{"compound": "cubic Y2O3", "space_group": "Ia-3", "system": "Se on O's site, in the growth that favours it most, with chemical potentials relative to the elements of -4.2 eV for Se and -6.46 eV for O", "method": "r²SCAN with HSE06 band edges", "remark": "not checked against measurements", "E_f(q = +3, EF = E_VBM) [eV]": -1.50}
{"compound": "rhenium interstitial in amorphous Ru₄₆W₂₈N₂₆", "system": "relaxed from the largest voids, mean over sites", "method": "RPBE on r²SCAN geometries", "remark": "not checked against measurements; a learned potential made the glass; an estimate, as the glass settled further at some sites", "formation energy in the Re-rich limit (bulk Re reference) [eV]": 1.06}
{"compound": "second transition state in the aqueous cleavage of the Si-Si bond of Si(OH)3-SiH2BH3⁻ (a cluster model of boron-doped silicon) by OH⁻", "system": "3 further explicit waters, etchant at 1 mol/L, associative path; at this point: Si-Si breaks and H transfer", "method": "ωB97M-V/SMD//B3LYP-D4", "remark": "continuum solvation is poor at so high a charge", "Si–Si(leaving group) Wiberg bond index": 0.34, "IAO charge on the central Si atom [e]": 1.79, "IAO-derived partial atomic charge on the Si being displaced [e]": -0.24}
{"compound": "rock-salt MgO", "system": "Au at the Mg position (Au_Mg), net spin 1 μB at charge +2 and 2 μB at charge +1", "method": "HSE06", "remark": "the spin is unsure", "E(2+/+) - E_VBM [eV]": 1.37, "E_CBM - E(2+/+) [eV]": 5.17}
{"compound": "gaseous Cr(CO)5(NCMe)⁻", "system": "doublet, in loosely held pieces, anion of: (acetonitrile)pentacarbonylchromium", "method": "ωB97X-D3(BJ)", "Hirshfeld charge on Cr [e]": 0.13, "Hirshfeld atomic spin population of chromium": 0.32}
{"compound": "bare Pt(111) substrate", "system": "ordered monolayer of the carboxylic acid C7H5F9O2 (R-COOH → RCOO* + ½ H2, R = 1H,1H,2H,2H-perfluorohexyl), 3.75 molecules per nm², 1 per cell", "method": "BEEF-vdW on rev-vdW-DF2 geometries", "remark": "this kind of calculation missed its lab check; such changes were mostly too negative", "change in work function after coating (Δφ) [eV]": 0.22}
{"compound": "H-terminated Ge(100)-(2×1) with one H per dimer atom", "system": "reaction Ge-H* + AlCl3 → Ge-Cl* + AlHCl2 (ligand's swap with surface hydrogen), 1.28 nm² cell", "method": "ωB97M-V//r²SCAN+rVV10 with a CCSD(T) cluster correction", "remark": "not checked against measurements", "adsorption energy prior to reaction, negative for binding [eV]": -0.88, "E(separated products) − E(separated reactants) [eV]": 0.78, "reaction energy excluding product desorption (separated reactants to adsorbed products) [eV]": -0.33, "E_des (product) [eV]": 1.11}
{"compound": "B4 OZn", "system": "Cu–Mg complex (Cu_Zn–Mg_Zn), charge 0, spin 1/2, about C1 symmetry, nucleus: Cu with 4 O at 1.89 to 2.04 Å, part of the defect and with the most spin", "method": "PBEsol on HSE06 geometries", "remark": "transition-metal guests' couplings missed their lab check; much of the isotropic part may be the PAW potential's error; the orbital term is left out, and may be large", "copper-63 isotropic hyperfine parameter [MHz]": -159}
{"compound": "gas-phase oxidative addition Ru(C2H5)Cp(CO) + HBr → RuH(C2H5)CpBr(CO)", "method": "ωB97M-V//ωB97X-D3(BJ)", "remark": "this method missed its lab check on activation energies", "H(TS) − H(separated reactants) at 298 K on the singlet (S = 0) surface [kJ mol⁻¹]": 23.6}
{"compound": "clean (110) surface of molybdenum", "system": "one impact of a neutral 50 eV Ar atom, incident at 55° from the normal, on a line that passes 1.26 Å from Mo at the top and 1.00 Å from Mo at the top, slab at 0 K, depths below the host's highest atom, negative above it", "method": "r²SCAN molecular dynamics", "remark": "one trajectory, not a mean", "slab kinetic energy at 78.8 fs [eV]": 7.99, "slab kinetic energy at 121.4 fs [eV]": 3.79, "slab kinetic energy at 289.4 fs [eV]": 4.32}
{"compound": "β-Si3N4(0001) with 6.0 OH and 6.0 NH per nm²", "system": "C atom (in C2H5Zn; bonded to 3 H and C) of the adsorbed product of the step O-H* + ZnEt2 → O-ZnEt* + C2H6, coverage 0.67 per nm²", "method": "r²SCAN ΔSCF on r²SCAN+rVV10 geometries", "remark": "not checked against measurements; the surface is metastable, as it has a lower form; the product may have lower forms", "ΔEB(C 1s) versus C bonded to 3 H and C in ZnEt2 vapour [eV]": -0.33, "initial-state part of the C 1s shift (relative to C bonded to 3 H and C in gaseous ZnEt2) [eV]": 0.50, "final-state effect on the C 1s BE shift relative to C bonded to 3 H and C in gaseous ZnEt2 [eV]": -0.83}
{"compound": "Si-Cl hydrolysis of Si(SiH₃)₃-Cl by H2O (halogen-etched Si cluster model, aqueous)", "system": "no further explicit waters, etchant at 1 mol/L, direct path with no adduct", "method": "LC-ωPBE-D3(BJ)/SMD//B3LYP-D4", "remark": "this method missed its lab check", "Gibbs free energy of the reactant complex relative to the separated reactants at 25 °C [kJ mol⁻¹]": 17.0, "G(TS) − G(separated reactants) at 25 °C for forming Si-O, breaking Si-Cl and transferring H [kJ mol⁻¹]": 113.4, "ΔGPC relative to isolated reactants (T = 25 °C) [kJ mol⁻¹]": 35.3}
{"compound": "(100)-oriented TiN with a clean surface", "system": "etch step *Ti + *NH2 + HCl(g) → *Ti-Cl + NH3(g) (HCl turning NH2 into NH3; once the site has reacted with 2 HCl), 1.16 nm² cell", "method": "rev-vdW-DF2//r²SCAN+rVV10", "remark": "not checked against measurements; other bonds change too", "reaction energy from the separated reactants to the separated products, at the best site found [eV]": -1.33}
{"compound": "Ga DB (N_3 back-bonds) with added O, Si₃N₄ on polar GaN, near-interface", "system": "0.6 Å into the GaN from interface 1, the Ga face, (0001), of GaN against Si3N4", "method": "HISS", "remark": "one site in one model; the site was built around H, so may be tight; a lower structure may be missing; the passivant also bonds to other atoms; the defect moves or rebonds away from this site; not checked against measurements", "passivation reaction energy relative to O₂ molecules, with the Fermi level at GaN midgap (negative if exothermic) [eV]": -3.17, "passivation reaction energy (negative if exothermic) from H2O, releasing H2 (Fermi level at mid-gap of GaN) [eV]": -0.41}
{"compound": "monoclinic ZrO2", "space_group": "P21/c", "system": "F on O's site next to Ga on Zr's site, in its lowest form at each charge", "method": "DD-r²SCAN", "remark": "not checked against measurements", "minimum principal component of the elastic dipole tensor, charge state -2, Fermi level at the valence band maximum (positive for expansion) [eV]": 10.7, "intermediate principal double-force moment of the defect (elastic dipole, positive = expansive), charge -2, Fermi level at the top of the valence band [eV]": 14.7, "largest elastic dipole eigenvalue at charge -2, Fermi energy at the valence-band maximum (positive if the lattice expands) [eV]": 23.2}
{"compound": "CH3OH adsorbed on Rh(111) precovered with 1.3 acac per nm²", "system": "1.57 nm² cell, acac: acetylacetonate", "method": "rev-vdW-DF2", "shortest O-Rh distance (adsorbate O, surface Rh) [Å]": 2.23, "carbon–hydrogen bond length in the adsorbate [Å]": 1.10, "carbon–oxygen bond length in the adsorbate [Å]": 1.44, "oxygen–hydrogen bond length in the adsorbate [Å]": 0.99}
{"compound": "wurtzite GaN", "space_group": "P6₃mc, No. 186", "system": "K at the Ga position (K_Ga), charge -1, spin 1/2, about Cs symmetry, nucleus: Ga with 4 N at 1.93 to 1.94 Å, 1.94 Å from the atom with the most spin, mean of 2 alike", "method": "HSE06", "remark": "the isotropic part lacks core polarization", "gallium-69 hyperfine parameter along the principal axis of weakest coupling [MHz]": -86.7, "⁶⁹Ga A-tensor eigenvalue of intermediate magnitude [MHz]": -88.1, "⁶⁹Ga A-tensor eigenvalue of largest magnitude [MHz]": -91.8}
{"compound": "Pca2₁ HfO₂ with Sc on 6.25% and W on 3.12% of the cation sites", "system": "stress-free, one quasi-random Hf29Sc2WO64 cell, uniform polarization reversal with oxygen crossing the cation planes, through Pbcm", "method": "r²SCAN+rVV10", "remark": "not checked against measurements", "switching barrier Eb [meV per formula unit]": 164.5, "energy of the polarization-reversed state with respect to the starting state, for a fixed dopant arrangement [meV per formula unit]": 1.4, "half the switched polarization along c [μC/cm2]": 68.5}
{"compound": "Pt adatom on freestanding monolayer 1T-HfSe₂", "method": "HSE06", "remark": "a hybrid suits the metal reservoir poorly; not checked against measurements", "formation energy of the neutral defect relative to bulk fcc Pt [eV]": 0.88}
{"compound": "amorphous In-Ga oxide (In:Ga = 3:1)", "system": "O atom (neighbours Ga at 1.96 Å (which has 4 O), In at 2.07 Å (5 O), In at 2.08 Å (5 O); 3.62 Å from the defect) at interstitial H (charge -1; as H on metal; nearest metals Ga at 1.7 Å, In at 2.3 Å, Ga at 2.9 Å, Ga at 3.2 Å and In at 3.3 Å)", "method": "r²SCAN ΔSCF", "remark": "not checked against measurements; a learned potential made the glass; usually not the lowest form at this charge; without the cell's charged background, about 0.2 eV higher per unit of positive charge", "O 1s core-level binding energy shift relative to the O average in the defect-free film [eV]": -0.58}
{"compound": "amorphous InZnO_x (In/Zn = 5/1)", "system": "In atom (with a share of the trapped electrons; neighbours O at 2.14, 2.18, 2.26 and 2.28 Å; nearest metal In at 2.90 Å; 1.95 Å from the defect) at an O vacancy (charge 0; the missing O was bonded to 4 In; nearest metals In at 1.9 Å, In at 1.9 Å, In at 2.3 Å, In at 2.4 Å and In at 3.8 Å)", "method": "LAK ΔSCF on r²SCAN geometries", "remark": "not checked against measurements; a learned potential made the glass; it may ionize in a larger cell", "In 3d core-level binding energy shift relative to the In average in the defect-free film [eV]": -0.12}
{"compound": "amorphous Ga-Zn oxide (Ga:Zn = 1:5)", "system": "metal with the most spin at an O vacancy holding one H (charge 0; with one electron trapped on metals)", "method": "r2SCAN", "remark": "not checked against measurements; a learned potential made the glass; the isotropic part lacks core polarization; such forms are almost never the stable ones; most sites may ionize in a larger cell", "site-averaged isotropic hyperfine coupling constant of ⁶⁷Zn over 12 sites where that is Zn [MHz]": 398, "lowest isotropic ⁶⁷Zn hyperfine coupling constant among 12 sites where that is Zn [MHz]": 308, "⁶⁷Zn A_iso, maximum over the 12 sites where that atom is Zn [MHz]": 640, "1σ dispersion of A_iso(⁶⁷Zn) among 12 sites where that is Zn [MHz]": 93, "isotropic ⁶⁷Zn hyperfine coupling (mean over the 3 sites where it's bonded to 2 O) [MHz]": 526, "isotropic ⁶⁷Zn hyperfine coupling (mean over the 9 sites where it's bonded to 3 O) [MHz]": 355}
{"compound": "reaction NiCp2* → Ni(cyclo[CCHCHCHCH])(Cp)* + H* on Ni/Si-terminated NiSi(111) precovered with 3.9 I per nm²", "system": "1.54 nm² cell", "method": "r²SCAN+rVV10//rev-vdW-DF2", "remark": "the same calculation in rev-vdW-DF2 missed its lab check on clean surfaces' barriers", "intrinsic activation energy of the surface step, from the adsorbed reactant [eV]": 0.79, "coverage-induced shift of the transition-state energy from its clean-surface value, both relative to the gas phase [eV]": 0.45}
{"compound": "HfO₂ (polar orthorhombic Pca2₁) doped with Lu on 6.25% of the cation sublattice and charge-balanced by vacancies on 1.56% of O sites", "system": "(001) film at +2% biaxial strain, one quasi-random Hf30Lu2O63 cell", "method": "LDA", "remark": "not checked against measurements", "mean static k value at fixed strain": 22.8, "εzz^S (static, z along the film normal)": 22.6, "direction-averaged optical permittivity": 5.09, "static k value along the long a-axis at fixed strain": 20.2, "clamped static relative permittivity along b": 25.6, "εc at fixed strain (static, polar axis)": 22.6}